α-cristobalite SiO₂(101) with a single-silanol density of 4.9 nm⁻², band of the torsion of OH bonded to Si (mixed with the bend of OH bonded to Al; one mode per cell) at the reacting site before the step Al-O-H* + Hf(NMe2)4 → Al-O-Hf(NMe2)3* + HNMe2 (earlier: AlMe3 monomer binds at O-H and loses Me as CH4, then H2O replaces the grafted group's Me with OH, releasing CH4 (twice)), 1.6 nm² cell; GGA-PBEsol (remark: not checked against measurements); infrared intensity (per cell, field normal to the surface): 45 km/mol
otherwise H-covered Si(001)-2×1, band of the Ge-H stretch of GeH bonded to Ge and two Si (one mode per cell) at the reacting site before the step Br* + H* → HBr(g) (at the two atoms of one dimer (Ge-Br and Ge-H)), 2.4 nm² cell; rev-vdW-DF2 (remark: not checked against measurements); infrared intensity (per cell, field normal to the surface): 19 km/mol
β-Si₃N₄(0001) with NH₂ and NH coverages of 6.0 and 6.0 nm⁻², band of the symmetric N-H stretch of weakly hydrogen-bonded NH2 bonded to Hf and Si (one mode per cell) at the reacting site before the step N-Hf(NH2)(NEtMe)2* + NH3 → N-Hf(NH2)2(NEtMe)* + HNEtMe (earlier: Hf(NEtMe)4 binds at N-H and loses NEtMe as HNEtMe, then NH3 replaces the grafted group's NEtMe with NH2, releasing HNEtMe), 1.5 nm² cell; rev-vdW-DF2 (remark: not checked against measurements); infrared intensity (per cell, field normal to the surface): 0.1 km/mol
hydroxylated (1̄11) face of monoclinic-phase HfO₂ with singly coordinated OH at 2.3 nm⁻² and bridging OH at 2.3 nm⁻², band of the O-H stretch of hydrogen-bonded OH bonded to three Hf (one mode per cell) at the reacting site after the step O-H* + O-MoO2Cl* → (O)2MoO2* + HCl (earlier: MoO2Cl2 binds at O-H and loses Cl as HCl), 1.3 nm² cell; rev-vdW-DF2 (remark: not checked against measurements; other bonds also changed, which the equation doesn't show; the product may have lower forms); infrared intensity (per cell, field normal to the surface): 43 km/mol
adsorbate-free Ru(0001), band of the umbrella of CH3 bonded to three Ru (one mode per cell) at the reacting site after the step InMe3 → InMe2* + Me*, 1.0 nm² cell; rev-vdW-DF2 (remark: not checked against measurements; the product may have lower forms); infrared intensity (per cell, field normal to the surface): 10 km/mol
hydroxylated α-Al₂O₃(0001) slab bearing 15.3 bridging OH per square nanometer of surface, band of the rock of CH3 bonded to C (mixed with the C-C stretch of CH3 bonded to C; 2 modes per cell) at the reacting site after the step O-H* + Ru(EtCp)2 → O-Ru(EtCp)* + EtCpH, 1.4 nm² cell; rev-vdW-DF2 (remark: not checked against measurements; the product may have lower forms); infrared intensity (per cell, field normal to the surface): 0.2 km/mol
a-InGaZnO₄ with 6.9 surface OH sites per nm², band of the bend of OH bonded to Ga and In (the highest in wavenumber of 3 such; one mode per cell) at the reacting site after the step O-H* + O-AlCl2* → (O)2AlCl* + HCl (earlier: AlCl3 monomer binds at O-H and loses Cl as HCl), 1.2 nm² cell; GGA-PBEsol (remark: not checked against measurements; one small patch, and a learned potential made the glass; other bonds also changed, which the equation doesn't show; the product may have lower forms); infrared intensity (per cell, field normal to the surface): 1.5 km/mol
bare Mo(110), band of the antisymmetric deformation of CH3 bonded to Si (2 modes per cell) at the reacting site before the step F* + SiMe3* → SiMe3F (earlier: SiMe3F dissociates at its bond to F), 1.1 nm² cell; rev-vdW-DF2 (remark: not checked against measurements); infrared intensity (per cell, field normal to the surface): 0.6 km/mol